Relaxed structures from a DFT study of these cases:
- an O vacancy with added SH near the interface of amorphous HfO2 on amorphous In2O3
- an O vacancy near the interface of amorphous HfO2 on amorphous In2O3

They can include metastable forms and reference structures, such as a clean host or a free molecule. Learned potentials proposed many of the starting structures, and made any amorphous part.

A periodic cell (HHf40In52O157S, charge +5), relaxed in r2SCAN:
251
Lattice="11 0 0 0 11 0 0 0 26.2338" pbc="T T T"
O 10.865 9.446 0.008
Hf 7.712 8.091 0.226
Hf 5.678 5.378 0.325
O 9.515 7.119 0.282
O 5.818 9.414 0.292
O 10.994 4.516 0.485
In 1.872 5.557 0.475
O 3.95 6.306 0.526
O 1.041 0.781 0.57
In 9.788 0.176 0.666
O 7.716 0.87 0.78
O 2.733 3.586 0.984
O 2.682 9.594 1.131
In 0.763 2.796 1.334
In 4.242 8.222 1.255
In 5.752 0.277 1.434
O 3.812 1.204 1.61
O 6.56 7.083 1.62
O 8.653 9.321 1.689
O 9.894 1.934 1.935
In 10.719 8.299 1.882
O 1.498 7.126 1.979
In 7.923 2.841 2.058
O 5.717 4.483 2.095
In 2.13 0.119 2.456
O 6.138 1.937 2.727
In 4.25 3.009 2.659
O 8.389 4.721 2.892
O 1.137 4.854 2.939
O 0.231 10.141 3.053
O 1.405 1.975 3.252
O 4.23 7.539 3.275
O 5.66 10.168 3.33
In 6.677 5.882 3.371
In 7.504 9.176 3.377
In 10.215 5.308 3.587
In 2.444 6.456 3.764
O 10.141 7.43 3.751
In 10.329 1.491 3.95
O 3.624 4.473 4.096
O 8.296 2.075 4.223
O 7.24 7.525 4.513
O 2.725 10.575 4.506
In 6.385 0.943 4.645
In 1.739 3.568 4.644
O 4.386 1.946 4.771
O 10.608 3.468 4.83
In 4.246 9.04 4.753
In 0.831 9.597 5.017
O 7.923 10.441 4.988
O 6.536 4.949 5.316
O 2.258 8.047 5.257
O 1.515 5.545 5.593
In 9.054 7.527 5.631
O 10.796 0.505 5.688
In 8.35 3.58 5.662
In 4.886 3.72 5.709
O 9.294 5.491 5.653
In 3.281 0.776 6.217
O 6.633 2.396 6.341
O 5.154 10.628 6.278
O 2.088 2.588 6.482
O 4.665 7.773 6.466
O 10.388 8.937 6.471
In 9.034 10.597 6.672
In 10.931 4.903 6.895
In 6.147 6.302 6.932
In 2.729 6.716 6.994
O 7.586 7.945 7.199
O 4.347 4.99 7.264
O 9.726 3.154 7.44
In 0.473 1.637 7.507
O 1.906 10.857 7.601
In 5.724 9.185 7.795
In 6.105 1.312 8.025
O 10.34 6.506 8.106
O 4.085 1.691 8.168
O 1.71 4.97 8.178
O 10.184 0.21 8.313
O 7.426 10.7 8.263
O 7.49 5.265 8.415
In 0.498 9.339 8.472
In 3.134 3.554 8.586
O 1.808 7.718 8.583
In 8.584 7.182 8.903
O 5.627 7.322 8.992
In 8.645 3.591 9.283
O 1.528 2.21 9.357
O 4.594 9.99 9.431
O 6.776 2.555 9.49
In 2.903 0.372 9.589
O 9.616 8.955 9.618
In 0.795 6.05 9.67
In 8.859 0.028 9.909
In 6.105 5.47 9.98
O 10.293 4.533 10.146
O 4.367 4.263 10.219
O 1.294 10.182 10.322
O 9.382 1.968 10.63
In 4.841 8.264 10.729
O 7.95 7.016 10.879
In 0.355 2.904 11.009
H 5.999 10.375 11.136
In 5.439 2.623 11.217
O 3.036 7.325 11.229
O 3.627 1.516 11.303
O 0.154 7.136 11.312
O 7.239 4.306 11.463
O 1.634 4.729 11.52
O 6.266 9.592 11.649
In 9.392 8.285 11.707
In 1.558 8.658 11.661
O 5.469 6.442 11.769
O 8.941 10.365 11.909
In 3.581 5.428 12.032
O 6.777 1.364 12.175
In 8.321 2.78 12.428
O 0.835 1.579 12.721
In 7.371 6.036 12.743
In 10.994 5.571 12.771
S 3.443 10.004 12.777
O 10.18 3.706 12.902
O 4.511 3.646 13.037
In 2.872 2.291 13.138
O 0.068 9.011 13.178
In 7.249 10.629 13.223
In 10.4 10.975 13.304
O 9.243 6.882 13.363
O 4.316 8.814 13.396
O 9.139 1.556 13.977
O 1.604 3.802 14.204
O 3.787 5.965 14.199
O 7.144 3.602 14.274
O 8.733 9.479 14.529
Hf 0.044 2.618 14.595
O 6.327 6.238 14.57
O 0.615 6.337 14.626
O 3.585 1.107 14.72
Hf 5.299 4.307 14.89
Hf 10.373 8.02 15.03
In 2.179 10.503 15.021
O 6.802 0.401 15.111
O 0.384 0.525 15.119
Hf 4.6 7.775 15.094
Hf 2.242 5.406 15.5
O 1.242 8.704 15.547
Hf 7.894 2.238 15.648
O 9.635 3.588 15.67
O 6.34 8.478 15.767
O 3.534 3.844 15.944
O 3.858 9.637 16.01
Hf 4.91 0.628 16.248
O 9.165 6.455 16.187
O 5.856 2.583 16.311
O 3.278 7.054 16.447
Hf 8.044 10.038 16.44
Hf 7.218 6.809 16.532
O 9.079 0.801 16.571
O 0.86 2.421 16.587
O 5.718 5.347 16.729
O 9.968 9.2 16.768
Hf 9.389 4.689 17.326
Hf 0.024 0.797 17.418
O 1.608 4.995 17.356
Hf 2.152 8.471 17.399
O 8.021 3.204 17.515
O 6.238 10.686 17.463
O 3.627 1.131 17.657
Hf 2.524 3.088 17.691
O 1.475 10.405 17.69
O 7.803 8.335 17.769
Hf 6.229 3.968 18.059
O 0.585 7.442 18.121
O 7.667 5.596 18.267
O 4.368 3.436 18.548
O 10.562 4.414 18.843
Hf 9.859 8.591 18.796
O 8.492 10.34 18.779
O 1.449 1.622 18.95
O 10.026 1.559 19.043
Hf 6.558 9.641 19.13
O 3.071 9.029 19.151
O 5.808 7.805 19.32
Hf 2.892 0.116 19.393
Hf 1.174 5.781 19.403
O 3.097 6.272 19.539
O 2.102 3.853 19.641
O 9.021 7.203 19.92
O 4.928 10.624 19.928
O 6.109 4.442 20.099
Hf 0.201 2.887 20.171
O 10.52 9.856 20.199
Hf 7.119 6.379 20.261
Hf 8.916 0.558 20.435
Hf 4.082 3.613 20.537
Hf 3.998 7.668 20.473
O 7.184 1.751 20.587
O 0.489 7.353 20.66
O 3.662 1.643 20.761
O 7.197 10.188 21.041
O 0.272 4.851 21.215
O 1.904 10.717 21.212
O 8.428 5.085 21.267
O 9.559 2.432 21.369
Hf 5.614 0.721 21.549
O 5.443 6.668 21.484
Hf 0.829 9.054 21.723
Hf 7.447 3.443 21.841
Hf 9.885 6.477 21.854
O 1.075 2.408 22.008
O 3.188 4.673 21.975
O 7.789 7.52 22.028
O 2.773 8.055 22.022
O 5.359 2.798 22.149
O 9.333 0.063 22.371
O 10.003 8.474 22.635
O 4.237 10.876 22.737
Hf 2.457 1.012 22.832
Hf 8.04 9.515 22.893
Hf 1.325 4.364 23.032
O 6.442 4.766 23.158
O 0.711 6.426 23.166
Hf 10.214 1.732 23.317
Hf 6.417 6.788 23.381
O 6.766 0.29 23.498
O 8.203 2.738 23.529
Hf 4.438 4.346 23.609
O 6.145 8.811 23.639
O 2.989 2.773 23.806
O 1.15 8.994 23.826
O 0.812 0.546 23.864
O 9.305 6.217 23.92
O 4.515 6.398 23.929
O 10.77 3.593 24.049
Hf 2.615 7.276 23.975
O 2.497 5.166 24.521
Hf 5.023 10.271 24.539
Hf 10.451 7.853 24.691
O 8.575 8.974 24.802
O 3.148 0.388 24.878
O 9.339 1.067 25.048
O 3.507 8.852 24.97
Hf 7.423 1.746 25.118
In 9.426 4.706 25.376
O 6.899 6.526 25.384
O 5.018 3.808 25.484
Hf 1.748 10.086 25.534
O 5.5 1.058 25.607
O 1.244 7.249 25.585
In 3.591 2.186 25.865
O 7.814 3.59 26.193

A periodic cell (HHf40In52O157S, charge +5), relaxed in HSE06:
251
Lattice="11 0 0 0 11 0 0 0 26.2338" pbc="T T T"
O 10.89 9.525 0.034
Hf 5.351 5.531 0.121
O 9.512 7.228 0.323
Hf 7.738 8.219 0.287
O 5.81 9.508 0.276
O 1.097 0.873 0.536
O 10.956 4.583 0.539
In 9.804 0.236 0.635
O 3.754 6.556 0.585
O 7.726 0.908 0.771
In 1.706 5.772 0.8
O 2.736 3.733 0.94
O 2.797 9.781 1.098
In 0.813 2.856 1.292
In 5.745 0.394 1.403
In 4.278 8.383 1.416
O 3.831 1.363 1.593
O 8.667 9.428 1.77
O 9.949 1.978 1.871
O 5.611 4.742 1.928
O 6.578 7.517 1.903
In 7.989 2.854 1.969
In 10.656 8.465 1.971
O 1.424 7.441 2.119
In 2.163 0.214 2.447
In 4.271 3.193 2.563
O 6.14 2.123 2.674
O 8.415 4.745 2.777
O 1.194 4.957 2.975
O 0.217 10.32 3.139
O 1.425 2.052 3.231
In 6.739 5.876 3.26
O 5.638 10.273 3.267
O 4.094 7.64 3.386
In 7.339 9.068 3.362
In 10.219 5.308 3.532
O 10.018 7.415 3.728
In 2.238 6.684 3.846
In 10.379 1.486 3.872
O 8.346 2.075 4.131
O 3.689 4.363 4.192
In 6.464 0.989 4.521
O 2.716 10.642 4.472
In 1.755 3.627 4.639
O 7.162 7.424 4.638
O 10.617 3.494 4.796
O 4.531 1.855 4.904
In 4.164 9.066 4.863
O 7.816 10.382 4.977
In 0.836 9.809 5.123
O 6.593 4.845 5.205
O 2.159 8.184 5.415
In 8.447 3.52 5.636
O 9.294 5.494 5.637
O 1.539 5.602 5.636
In 9.098 7.54 5.614
O 10.663 0.59 5.7
In 4.985 3.663 5.742
In 3.289 0.777 6.187
O 6.794 2.285 6.338
O 4.991 10.397 6.332
O 10.342 8.993 6.447
O 2.063 2.573 6.516
O 4.598 7.572 6.49
In 6.343 6.414 6.574
In 8.904 10.6 6.657
In 10.911 4.947 6.897
In 2.657 6.793 7.052
O 7.626 8.024 7.186
O 1.795 10.776 7.417
In 0.388 1.606 7.492
O 9.764 3.192 7.459
O 4.562 4.711 7.493
In 5.651 9.129 7.859
In 6.114 1.354 8.037
O 10.266 6.529 8.13
O 4.064 1.499 8.202
O 1.738 4.974 8.177
O 10.072 0.189 8.277
O 7.492 5.297 8.323
O 7.323 10.705 8.337
In 0.315 9.217 8.415
In 3.03 3.389 8.498
O 1.754 7.709 8.676
In 8.446 7.17 8.94
O 5.721 7.321 8.974
In 2.806 0.093 9.334
In 8.624 3.643 9.315
O 1.554 2.054 9.393
O 6.664 2.785 9.362
In 5.704 5.197 9.395
O 4.479 9.82 9.516
O 9.545 8.933 9.634
In 0.713 5.989 9.651
In 8.843 10.975 9.945
O 10.332 4.454 10.127
O 4.21 3.932 10.247
O 1.176 10.129 10.166
O 9.388 1.927 10.589
In 5.003 8.09 10.78
O 7.977 7.145 10.943
In 0.371 2.858 11.027
In 5.687 2.794 11.305
O 0.208 7.091 11.303
H 5.931 10.284 11.259
O 7.428 4.136 11.404
O 5.5 6.071 11.435
O 3.183 7.367 11.437
O 1.63 4.694 11.539
In 1.603 8.623 11.474
O 6.283 9.497 11.704
In 9.485 8.281 11.763
O 3.482 0.557 12.045
O 6.81 1.214 11.963
In 3.571 5.363 11.996
O 8.98 10.356 11.973
In 8.415 2.617 12.437
In 7.441 5.927 12.499
O 0.868 1.6 12.767
In 0.044 5.558 12.82
S 2.924 10.327 12.808
O 10.198 3.688 12.91
O 4.468 3.524 12.978
O 0.143 8.978 13.15
In 7.263 10.56 13.242
O 4.093 9.415 13.319
In 2.835 2.306 13.405
O 9.342 6.844 13.356
In 10.479 10.907 13.375
O 9.208 1.483 14.016
O 7.038 3.105 14.143
O 3.833 6.034 14.107
O 1.579 3.821 14.242
O 6.728 5.677 14.388
Hf 10.996 2.643 14.623
O 8.819 9.415 14.601
O 0.692 6.313 14.671
Hf 5.42 4.153 14.828
Hf 4.239 8.014 14.848
O 3.628 1.119 14.871
O 6.097 8.105 15.046
O 6.871 0.293 15.132
Hf 10.428 7.959 15.055
O 0.367 0.576 15.187
In 2.168 10.646 15.337
Hf 2.352 5.402 15.508
O 1.341 8.724 15.546
Hf 7.932 2.172 15.704
O 9.561 3.597 15.667
O 3.571 3.798 15.866
O 9.149 6.466 16.157
Hf 7.119 6.76 16.213
O 3.884 9.667 16.151
Hf 4.989 0.645 16.328
O 5.901 2.566 16.344
O 3.319 7.072 16.4
Hf 8.179 10.031 16.492
O 9.156 0.803 16.647
O 0.867 2.474 16.608
O 5.721 5.293 16.584
O 9.971 9.028 16.877
Hf 9.327 4.756 17.33
O 1.749 5.002 17.37
O 7.267 8.405 17.362
Hf 2.266 8.455 17.436
Hf 0.07 0.859 17.48
O 8.016 3.22 17.543
O 6.388 10.854 17.524
O 3.648 1.128 17.697
Hf 2.565 3.088 17.683
O 1.501 10.401 17.67
Hf 6.245 4.026 18.031
O 0.713 7.405 18.106
O 7.603 5.653 18.181
O 4.392 3.471 18.524
O 10.591 4.46 18.779
O 8.572 10.132 18.783
O 1.464 1.622 18.965
Hf 10.111 8.569 18.955
O 10.026 1.574 19.057
Hf 6.577 9.61 19.082
O 3.085 9.028 19.222
Hf 2.934 0.117 19.441
Hf 1.229 5.771 19.382
O 5.796 7.822 19.455
O 2.127 3.846 19.622
O 3.134 6.3 19.577
O 8.902 7.316 19.806
O 4.972 10.638 19.9
O 6.122 4.475 20.082
Hf 0.207 2.923 20.166
Hf 7.096 6.407 20.284
O 10.614 9.961 20.277
Hf 8.935 0.527 20.428
Hf 4.113 3.607 20.511
O 7.221 1.75 20.578
O 0.376 7.45 20.579
Hf 4.019 7.652 20.588
O 3.681 1.641 20.76
O 7.231 10.188 21.004
O 0.308 4.896 21.163
O 8.463 5.114 21.235
O 1.968 10.692 21.255
O 9.581 2.441 21.351
Hf 5.659 0.715 21.533
O 5.453 6.66 21.626
Hf 7.484 3.452 21.808
Hf 0.865 9.066 21.809
O 3.217 4.68 21.915
Hf 9.872 6.518 21.887
O 1.085 2.438 21.99
O 7.822 7.524 22.027
O 5.396 2.82 22.102
O 2.721 7.979 22.095
O 9.321 0.089 22.359
O 10.002 8.505 22.665
O 4.27 10.893 22.718
Hf 2.5 1.045 22.823
Hf 8.036 9.537 22.899
Hf 1.324 4.419 23.004
O 6.505 4.759 23.169
O 0.568 6.414 23.198
Hf 10.236 1.742 23.292
O 6.777 0.271 23.459
O 8.223 2.711 23.477
Hf 4.455 4.374 23.538
Hf 6.59 6.753 23.497
O 6.175 8.783 23.651
O 0.837 0.542 23.813
O 3.014 2.809 23.777
O 1.144 8.973 23.888
O 10.784 3.612 24.037
O 9.123 6.26 23.953
Hf 2.614 7.277 24.105
O 4.679 6.342 24.207
O 2.557 5.214 24.381
Hf 5.04 10.274 24.535
Hf 10.447 7.863 24.743
O 3.169 0.44 24.842
O 8.571 9.022 24.823
O 3.512 8.909 24.94
O 9.357 1.056 25.008
Hf 7.45 1.754 25.085
In 9.453 4.706 25.347
O 4.993 3.819 25.431
Hf 1.776 10.151 25.548
O 5.518 1.098 25.564
O 6.874 6.598 25.593
O 1.219 7.228 25.612
In 3.575 2.24 25.837
O 7.929 3.516 26.122

A periodic cell (HHf40In52O157S, charge +5), relaxed in HSE06:
251
Lattice="11 0 0 0 11 0 0 0 26.2338" pbc="T T T"
O 10.841 9.443 0.049
Hf 5.623 5.407 0.349
O 9.499 7.119 0.322
Hf 7.697 8.068 0.296
O 5.75 9.382 0.347
O 10.972 4.467 0.466
O 3.885 6.303 0.496
O 1 0.809 0.59
In 1.787 5.575 0.626
In 9.777 0.172 0.705
O 7.706 0.814 0.795
O 2.716 3.584 0.991
O 2.687 9.732 1.102
In 4.044 8.215 1.229
In 0.753 2.804 1.397
In 5.731 0.249 1.475
O 6.566 6.997 1.609
O 3.82 1.236 1.656
O 8.633 9.298 1.754
In 10.779 8.296 1.925
O 9.878 1.905 1.996
O 1.592 7.241 1.998
In 7.928 2.826 2.074
O 5.719 4.478 2.103
In 2.117 0.151 2.488
O 6.161 1.916 2.738
In 4.278 3.029 2.684
O 8.413 4.699 2.885
O 1.109 4.769 2.909
O 0.279 10.116 3.102
O 4.201 7.548 3.231
O 1.37 1.946 3.301
In 6.745 5.888 3.361
O 5.671 10.204 3.431
In 7.532 9.257 3.47
In 10.232 5.278 3.581
In 2.387 6.457 3.737
O 10.207 7.385 3.763
In 10.31 1.535 4.023
O 3.607 4.505 4.085
O 8.294 2.135 4.269
O 7.328 7.54 4.498
In 1.747 3.575 4.625
O 2.772 10.605 4.571
In 6.397 1.022 4.695
In 4.215 9.025 4.675
O 4.4 2.038 4.794
O 10.628 3.48 4.916
In 0.869 9.627 5.053
O 7.946 10.529 5.051
O 2.278 8.052 5.249
O 6.506 5.05 5.312
O 9.28 5.493 5.622
O 1.511 5.559 5.58
In 9.141 7.527 5.628
O 10.8 0.524 5.733
In 8.329 3.629 5.697
In 4.865 3.832 5.716
In 3.321 0.859 6.242
O 6.613 2.537 6.346
O 4.729 7.957 6.443
O 5.276 10.904 6.447
O 2.079 2.625 6.487
O 10.429 8.963 6.474
In 9.069 10.58 6.734
In 10.929 4.883 6.837
In 6.173 6.447 6.868
In 2.717 6.745 6.952
O 4.318 5.155 7.233
O 7.647 8.073 7.162
In 0.476 1.671 7.508
O 9.714 3.195 7.487
O 1.963 10.931 7.644
In 5.779 9.31 7.777
In 6.117 1.391 7.993
O 10.237 6.492 8.017
O 4.088 1.82 8.194
O 1.661 5.005 8.198
O 7.486 10.79 8.329
O 10.238 0.222 8.372
O 7.498 5.379 8.387
O 1.768 7.751 8.499
In 0.601 9.453 8.54
In 3.096 3.622 8.617
In 8.566 7.303 8.88
O 5.743 7.422 8.954
In 8.627 3.704 9.279
O 1.488 2.258 9.363
O 6.73 2.738 9.391
O 4.652 10.063 9.435
In 0.66 6.19 9.533
In 2.971 0.454 9.586
O 9.742 8.982 9.668
In 6.106 5.509 9.908
In 8.881 0.041 9.966
O 4.368 4.383 10.196
O 10.296 4.62 10.201
O 1.504 10.163 10.4
O 9.339 2.015 10.586
In 4.897 8.317 10.652
In 0.236 2.9 10.935
O 8.066 7.138 10.873
O 3.123 7.383 11.127
O 3.668 1.702 11.181
In 5.5 2.696 11.158
H 5.811 10.431 11.265
O 7.29 4.335 11.414
O 0.339 7.091 11.353
O 1.778 4.504 11.703
O 5.566 6.526 11.716
In 9.572 8.298 11.732
In 1.718 8.673 11.763
O 5.997 9.668 11.837
O 6.874 1.321 11.902
In 3.672 5.555 11.97
O 8.925 10.331 11.984
In 8.332 2.763 12.423
In 7.48 6.105 12.625
O 0.775 1.626 12.717
In 2.619 2.742 12.665
In 0.037 5.552 12.779
O 10.154 3.729 12.926
O 4.496 3.697 12.991
O 0.216 9.027 13.19
In 7.176 10.732 13.183
O 9.352 6.912 13.349
O 3.441 9.194 13.305
S 3.39 10.797 13.42
In 10.421 10.907 13.427
O 4.75 0.265 14.034
O 9.197 1.519 13.996
O 7.049 3.071 14.141
O 3.675 6.169 14.053
O 1.586 3.769 14.292
O 6.755 5.634 14.47
Hf 0 2.626 14.626
O 0.664 6.318 14.634
O 8.969 9.411 14.674
Hf 5.431 4.102 14.802
Hf 4.179 7.993 14.906
O 6.059 8.061 15.041
Hf 10.442 7.959 15.138
O 7.033 0.247 15.162
O 0.358 0.576 15.22
Hf 2.311 5.395 15.466
In 2.144 10.69 15.631
Hf 7.969 2.161 15.701
O 9.537 3.604 15.664
O 1.35 8.707 15.674
O 3.592 3.849 15.866
Hf 5.112 0.502 16.167
O 9.116 6.478 16.197
O 3.944 9.636 16.195
O 5.884 2.483 16.265
Hf 7.064 6.736 16.263
O 3.326 7.019 16.447
Hf 8.235 10.012 16.526
O 5.671 5.239 16.616
O 9.166 0.806 16.709
O 3.311 1.201 16.726
O 0.735 2.494 16.68
O 9.995 9.034 16.966
Hf 9.287 4.729 17.337
O 1.679 4.969 17.314
O 7.234 8.427 17.364
Hf 0.058 0.83 17.524
O 7.967 3.189 17.547
Hf 2.247 8.332 17.535
O 6.356 10.889 17.527
Hf 2.55 3.071 17.551
O 1.487 10.323 17.803
Hf 6.156 3.911 18.004
O 0.638 7.335 18.106
O 7.545 5.602 18.186
O 4.381 3.05 18.535
O 10.542 4.4 18.789
O 8.531 10.117 18.832
O 1.567 1.57 18.943
Hf 10.079 8.529 19.005
O 10.075 1.499 19.129
Hf 6.526 9.623 19.092
O 3.074 9.004 19.288
Hf 1.157 5.701 19.363
O 3.044 6.342 19.425
O 5.757 7.839 19.446
Hf 2.821 0.035 19.612
O 2.128 3.832 19.579
O 8.856 7.264 19.808
O 4.919 10.723 19.848
O 5.996 4.417 20.01
Hf 0.224 2.873 20.197
Hf 7.056 6.342 20.22
O 10.584 9.906 20.337
Hf 8.908 0.493 20.487
Hf 4.066 3.506 20.518
O 7.208 1.707 20.634
O 0.319 7.38 20.564
Hf 3.971 7.57 20.56
O 3.586 1.571 20.889
O 7.158 10.154 21.032
O 0.261 4.819 21.163
O 8.385 5.056 21.217
O 1.911 10.628 21.314
O 9.581 2.384 21.387
O 5.418 6.556 21.503
Hf 5.626 0.673 21.581
Hf 0.81 8.958 21.834
Hf 7.437 3.405 21.868
O 3.183 4.613 21.921
Hf 9.819 6.443 21.9
O 1.091 2.386 22.003
O 7.768 7.465 22.039
O 5.369 2.754 22.106
O 2.7 7.968 22.058
O 9.275 0.031 22.411
O 9.959 8.424 22.668
O 4.235 10.825 22.758
Hf 2.494 1.02 22.891
Hf 7.991 9.47 22.932
Hf 1.305 4.375 23.009
O 0.665 6.41 23.098
O 6.425 4.722 23.162
Hf 10.205 1.695 23.34
Hf 6.406 6.744 23.408
O 6.74 0.24 23.513
O 8.19 2.687 23.535
Hf 4.405 4.346 23.611
O 6.101 8.774 23.629
O 3.007 2.762 23.824
O 0.814 0.525 23.874
O 9.273 6.153 23.937
O 4.496 6.384 23.939
O 1.099 8.952 23.894
O 10.756 3.569 24.009
Hf 2.557 7.227 24.06
O 2.484 5.142 24.461
Hf 4.995 10.226 24.587
Hf 10.418 7.797 24.754
O 8.525 8.918 24.822
O 3.15 0.404 24.892
O 3.452 8.845 25.003
O 9.338 1.039 25.069
Hf 7.418 1.704 25.154
In 9.425 4.629 25.364
O 6.866 6.517 25.397
O 5.016 3.811 25.48
O 5.496 1.023 25.638
O 1.181 7.151 25.597
Hf 1.694 10.146 25.556
In 3.61 2.198 25.904
O 7.852 3.509 26.201

A periodic cell (HHf40In52O157S, charge +4, net moment 1 μB), relaxed in HSE06:
251
Lattice="11 0 0 0 11 0 0 0 26.2338" pbc="T T T"
O 10.849 9.466 0.021
O 9.535 7.132 0.296
Hf 7.725 8.074 0.263
O 5.766 9.375 0.346
O 0.017 4.496 0.437
Hf 5.709 5.37 0.351
In 1.853 5.584 0.487
O 3.973 6.275 0.494
O 1.013 0.824 0.588
In 9.801 0.198 0.679
O 7.714 0.858 0.789
O 2.741 3.587 0.986
O 2.69 9.698 1.076
In 4.064 8.197 1.198
In 0.772 2.842 1.421
In 5.739 0.243 1.461
O 3.823 1.219 1.642
O 6.656 6.958 1.599
O 8.636 9.316 1.716
In 10.802 8.258 1.873
O 9.892 1.925 1.991
O 1.597 7.159 1.965
In 7.925 2.811 2.073
O 5.748 4.451 2.119
In 2.115 0.13 2.455
O 6.159 1.895 2.747
In 4.28 3.009 2.668
O 1.095 4.697 2.936
O 8.421 4.656 2.942
O 0.297 10.064 3.061
O 4.212 7.514 3.206
O 1.38 1.914 3.308
In 6.752 5.864 3.371
In 7.529 9.228 3.416
O 5.669 10.178 3.414
In 10.245 5.267 3.604
In 2.402 6.401 3.708
O 10.186 7.375 3.736
In 10.319 1.522 4.013
O 3.613 4.465 4.083
O 8.294 2.082 4.28
O 7.303 7.535 4.479
In 1.746 3.537 4.646
O 2.778 10.559 4.551
In 6.396 0.976 4.694
In 4.219 8.978 4.665
O 4.408 1.988 4.801
O 10.618 3.446 4.947
In 0.868 9.58 5.013
O 7.939 10.467 5.03
O 2.272 8.004 5.227
O 6.515 5.018 5.325
O 1.507 5.527 5.576
O 9.286 5.484 5.646
In 9.096 7.514 5.602
O 10.817 0.478 5.699
In 8.341 3.6 5.69
In 4.88 3.783 5.705
In 3.323 0.795 6.238
O 6.623 2.499 6.363
O 4.708 7.899 6.44
O 5.27 10.843 6.448
O 2.102 2.572 6.487
O 10.422 8.917 6.456
In 9.075 10.562 6.693
In 10.928 4.864 6.862
In 6.139 6.374 6.919
In 2.703 6.714 6.957
O 4.315 5.086 7.229
O 7.615 7.972 7.182
In 0.497 1.636 7.505
O 9.717 3.152 7.488
O 1.961 10.877 7.633
In 5.755 9.246 7.795
In 6.116 1.343 8
O 10.304 6.445 8.084
O 4.097 1.763 8.229
O 1.683 4.955 8.175
O 10.244 0.191 8.317
O 7.487 10.745 8.289
O 7.477 5.294 8.42
In 0.568 9.365 8.49
In 3.121 3.582 8.606
O 1.799 7.695 8.557
In 8.595 7.205 8.877
O 5.641 7.361 8.972
In 8.642 3.62 9.292
O 1.514 2.229 9.362
O 4.625 10.015 9.447
O 6.781 2.575 9.489
In 2.943 0.416 9.602
In 0.734 6.054 9.623
O 9.67 8.955 9.607
In 8.903 0.044 9.893
In 6.11 5.499 9.967
O 4.376 4.312 10.21
O 10.271 4.552 10.211
O 1.378 10.181 10.345
O 9.386 1.98 10.632
In 4.878 8.297 10.709
O 7.958 7.062 10.853
In 0.354 2.918 10.998
H 6.009 10.396 11.144
In 5.443 2.643 11.194
O 3.635 1.571 11.296
O 0.177 7.141 11.294
O 3.094 7.428 11.33
O 7.248 4.341 11.472
O 1.651 4.751 11.524
O 5.48 6.471 11.744
In 9.415 8.291 11.679
In 1.554 8.666 11.678
O 6.267 9.626 11.671
O 8.964 10.367 11.888
In 3.589 5.462 12.016
O 6.779 1.4 12.18
In 8.321 2.803 12.424
O 0.835 1.593 12.698
In 10.99 5.57 12.731
In 7.369 6.081 12.715
O 10.177 3.714 12.92
S 3.503 10.057 12.869
O 4.507 3.665 13.025
In 2.878 2.302 13.121
O 0.073 9.026 13.164
In 7.287 10.666 13.206
O 9.248 6.891 13.327
In 10.43 10.993 13.259
O 4.37 8.896 13.454
O 9.133 1.541 13.953
O 1.617 3.77 14.201
O 3.781 5.978 14.188
O 7.141 3.581 14.281
O 6.335 6.224 14.55
O 8.72 9.456 14.522
O 3.59 1.014 14.643
Hf 0.037 2.614 14.58
O 0.606 6.314 14.591
Hf 5.305 4.303 14.871
Hf 10.363 8.007 15.011
O 6.806 0.382 15.101
O 0.367 0.528 15.087
Hf 4.586 7.76 15.112
In 2.137 10.506 15.151
Hf 2.234 5.39 15.478
O 1.238 8.667 15.537
Hf 7.887 2.22 15.639
O 9.627 3.554 15.678
O 6.314 8.448 15.785
O 3.539 3.841 15.928
O 3.846 9.614 16.034
Hf 4.919 0.603 16.241
O 9.154 6.428 16.171
O 5.845 2.558 16.295
O 3.259 7.036 16.443
Hf 8.051 10.019 16.431
Hf 7.215 6.795 16.53
O 9.077 0.785 16.565
O 0.862 2.401 16.573
O 5.713 5.338 16.709
O 9.954 9.166 16.758
Hf 9.369 4.67 17.319
O 1.599 4.975 17.327
Hf 0.008 0.804 17.425
Hf 2.136 8.44 17.406
O 7.994 3.192 17.501
O 6.239 10.677 17.452
O 3.612 1.114 17.618
O 1.467 10.401 17.612
Hf 2.519 3.088 17.678
O 7.798 8.327 17.758
Hf 6.21 3.962 18.047
O 0.559 7.421 18.095
O 7.651 5.582 18.255
O 4.362 3.405 18.547
O 10.556 4.4 18.817
Hf 9.849 8.57 18.807
O 8.488 10.326 18.775
O 1.449 1.614 18.938
O 10.024 1.555 19.046
O 3.044 9.052 19.138
Hf 6.558 9.632 19.126
O 5.795 7.806 19.311
Hf 2.895 0.124 19.403
Hf 1.148 5.776 19.393
O 3.051 6.327 19.488
O 2.102 3.856 19.62
O 8.96 7.221 19.924
O 4.929 10.61 19.933
O 6.088 4.434 20.084
Hf 0.201 2.884 20.174
O 10.515 9.865 20.18
Hf 7.094 6.374 20.279
Hf 8.916 0.543 20.442
Hf 4.082 3.588 20.541
Hf 3.974 7.682 20.459
O 7.185 1.74 20.606
O 0.424 7.36 20.611
O 3.658 1.623 20.758
O 7.199 10.178 21.038
O 0.259 4.838 21.182
O 1.893 10.713 21.206
O 8.411 5.073 21.259
O 9.568 2.403 21.37
O 5.413 6.687 21.465
Hf 5.626 0.699 21.569
Hf 0.808 9.04 21.71
Hf 7.422 3.44 21.853
Hf 9.87 6.468 21.866
O 1.081 2.409 21.995
O 3.18 4.653 21.956
O 2.73 8.057 21.987
O 5.352 2.781 22.138
O 7.764 7.495 22.051
O 9.325 0.043 22.373
O 9.983 8.454 22.626
O 4.229 10.879 22.747
Hf 2.458 1.02 22.833
Hf 8.032 9.496 22.911
Hf 1.307 4.378 23.016
O 6.4 4.779 23.126
O 0.696 6.414 23.128
Hf 10.2 1.716 23.321
Hf 6.364 6.801 23.392
O 6.752 0.287 23.5
O 8.18 2.728 23.532
Hf 4.402 4.354 23.625
O 6.123 8.825 23.629
O 2.987 2.773 23.807
O 1.118 8.998 23.808
O 0.808 0.553 23.861
O 9.314 6.189 23.936
O 4.466 6.408 23.894
O 10.754 3.58 24.011
Hf 2.557 7.273 23.964
O 2.479 5.164 24.5
Hf 4.994 10.26 24.56
Hf 10.452 7.823 24.698
O 8.559 8.938 24.802
O 3.138 0.41 24.875
O 3.473 8.864 24.951
O 9.324 1.062 25.051
Hf 7.411 1.735 25.135
In 9.443 4.666 25.357
O 6.868 6.54 25.367
O 5.037 3.798 25.476
Hf 1.708 10.12 25.518
O 5.496 1.029 25.635
O 1.245 7.269 25.573
In 3.589 2.19 25.883
O 7.838 3.572 26.204
